zinc-blende GaP (F-43m), O on P's site next to S on P's site, charge +1, spin 1/2, about Cs symmetry, nucleus: P with 4 Ga at 2.34 to 2.37 Å, 6.03 Å from the atom with the most spin / DD-PBE0 on HSE06 geometries (remark: this charge is never the stable one; the isotropic part lacks core polarization) / isotropic ³¹P hyperfine coupling a: 20.6 MHz / axial ³¹P hyperfine coupling b (A∥ = a + 2b): 4.30 MHz